Computed values

At the EV93 level, titanium replacing barium (TiBa) (9-fold site) in orthorhombic BaSi₂ (sublattice concentration 1/8) shows a calculated energy separation between the highest filled and lowest empty states of 0.199 eV. At the HSE06 level, a (100) slab of Fe₂Co₂Ni (I4mm) (slab thickness = 6.1 Å) (remark: doubtful: the run may have ended in a false, metastable or unconverged electronic or spin state) shows a density of states N(E) averaged over approximately E_F ± 0.2 eV of 0.268 states/eV per atom, a spin polarization P close to the Fermi level of -26.99 % and a largest local magnetic moment (spin contribution) of 3.259 Bohr magnetons. At the PBEsol+DMFT level, manganese replacing titanium (MnTi) in L21 TiCo₂Al (sublattice concentration 1/8) shows a largest persistent d-electron local moment in the paramagnet of 3.237 Bohr magnetons and a max. d-shell μ_inst of 3.450 Bohr magnetons. According to r2SCAN, a (101̄0) slab of Hf₆GeAs₂ (P6̄2m) (slab thickness = 18.7 Å) has a work function of 3.89 eV. According to AM05, Au substituting for Zr in reidite (ZrSiO4) (I41/a) (25% Au) has a calculated widest band gap in the vicinity of the Fermi level of 2.737 eV and a calculated energy separation between the highest filled and lowest empty states of 0.116 eV. Experiment gives undoped ZrSiO4 (body-centred tetragonal, I41/amd) a band gap of 6.5 eV (approximate). According to r2SCAN+D3(BJ)+SOC, a (100) slab of AgSn₄Se₅ (I4/m) (slab thickness = 9.2 Å) has a work function of 4.65 eV. At the optB88-vdW level, zinc replacing tungsten (ZnW) in WO₃ (P4̄2₁m) (sublattice concentration 1/8) (remark: doubtful: it includes the strain energy of another functional's geometry) shows a substitution energy E_sub of 11.03 eV. According to r2SCAN+rVV10, Sb substituting for Ge (next to 4 Si) in SiGe (P-4m2) (1 in 32) (remark: doubtful: it includes the strain energy of another functional's geometry) has a substitution energy E_sub of 0.98 eV. At the vdW-DF level, a (110) slab of La₂Sc (≈10-Å-thick layer) shows a calculated E_gap of 0.00 eV. At the r2SCAN level, beryllium replacing tin (BeSn) in ilmenite ZnSnO₃ (sublattice concentration 1/8) shows a total spin moment per cell of 2 Bohr magnetons and a largest local magnetic moment (spin contribution) of 0.325 Bohr magnetons. At the HSE06 level, a neutral nitrogen vacancy defect (VN) (next to 4 Nb and 2 Ta) in Ta₂NbCN₂ (Cm) (36-atom supercell, referenced to the pure elements) (remark: doubtful: it includes the strain energy of another functional's geometry) shows an energy of formation of 3.85 eV. According to r2SCAN, the (11-20) surface of Ru3CuAl2 (P-3m1) (4.2 Å film) has a calculated E_gap of 0.00 eV. According to r2SCAN+rVV10+SOC, LaTlI (P-3m1) (remark: doubtful: it includes the strain energy of another functional's geometry) has an enthalpy of formation of -1.28 eV/atom. According to r2SCAN+D3(BJ)-ATM+SOC, TaRh₂ (Cmcm) has an enthalpy of formation of -0.58 eV/atom. At the r2SCAN level, Au2Ag8In (C2/m) shows an enthalpy of formation of -0.06 eV/atom. According to r2SCAN, the (11-20) surface of UBi2O6 (P-3m1) (5.8 Å film) has a VBM depth below vacuum of 6.07 eV. At the PBEsol level, La substituting for Ba in Ba3Cr2S6 (R-3c) (1 in 12) (remark: not the ground state) shows a substitution energy E_sub of -0.23 eV. According to PBEsol, Ga substituting for Co (next to 6 Co and 6 Cu) in Co2Pt3Cu3 (R3m) (25% Ga) has an a-axis length of 2.668 Å, a length of lattice vector c of 50.89 Å, an average of the 12 shortest interatomic distances from the doping site of 2.626 Å and a change in cell volume per atom of 1.681 %. According to HSE06, the (11-20) surface of AgCl (R3m) (4.2 Å film) has a VBM depth below vacuum of 7.04 eV. In the lab, AgCl (Fm-3m) shows an ionisation energy of 6 eV (photoemission threshold). According to SG4, In₄N₃As (Cm) has a density of states N(E) averaged over approximately E_F ± 0.4 eV of 0.093 states/eV per atom. According to HSE06, the (110) surface of Rh4Co5 (I4/mmm) (10.8 Å film) (remark: doubtful) has a work function of 4.54 eV. According to MS-PBEl, a (010) slab of Cs₂Cd₂SnTe₄ (C2/m) (slab thickness = 4.6 Å) has a VBM depth below vacuum of 4.17 eV. According to r2SCAN+SOC, a neutral Zn vacancy in Hf4AuZnC2 (P-6m2) (32-atom cell) has a density of states N(E) averaged over approximately E_F ± 0.4 eV of 0.551 states/eV per atom. At the PBEsol level, the (110) surface of NpSe (Fm-3m) (6.0 Å film) shows a density of states N(E) averaged over approximately E_F ± 0.2 eV of 4.024 states/eV per atom, a spin polarization P close to the Fermi level of 88.87 % and a largest local magnetic moment (spin contribution) of 3.783 Bohr magnetons. At the r2SCAN+rVV10 level, a (001) slab of Pb₂RuBiO₆ (P2₁/c) (slab thickness = 8.3 Å) (remark: not the ground state) shows a total magnetic moment per atom of 0.30 Bohr magnetons per atom. At the HSE06 level, Au₃Ag₂In₄ (P3m1) shows a density of states N(E) averaged over approximately E_F ± 0.4 eV of 0.303 states/eV per atom. According to PET-OMat-S (machine-learned potential), a neutral gallium vacancy defect (VGa) (site 1 of 6) in InGa₆P₅As₂ (R3m) (42-atom supercell, referenced to the pure elements) has an energy of formation of 4.05 eV. According to r2SCAN, Mn₂Ni₅Si (Pbam) has a density of states N(E) averaged over approximately E_F ± 0.4 eV of 0.419 states/eV per atom, a spin polarization P close to the Fermi level of -4.19 % and a largest local magnetic moment (spin contribution) of 3.693 Bohr magnetons. At the SCAN level, Hf₄TiVN₄ (Cm) (remark: doubtful: it includes the strain energy of another functional's geometry) shows an enthalpy of formation of -1.60 eV/atom. At the LDA level, a neutral aluminum-on-arsenic antisite (AlAs) in ordered In₀.₅Al₀.₅As₀.₅Sb₀.₅ (P3m1) (periodic cell with 36 atoms) (remark: doubtful) shows a total spin moment per cell of 0.241 Bohr magnetons and a largest local magnetic moment (spin contribution) of 0.056 Bohr magnetons. According to rev-vdW-DF2, Pd₆Bi₅AsSb₂ (P1) (pair in the far arrangement) has a density of states N(E) averaged over approximately E_F ± 0.4 eV of 0.464 states/eV per atom. At the MS1 level, silicon replacing oxygen (SiO) in rock-salt CaO (Fm3̄m) (sublattice concentration 1/16) (remark: doubtful: it includes the strain energy of another functional's geometry) shows a substitution energy E_sub of 11.01 eV.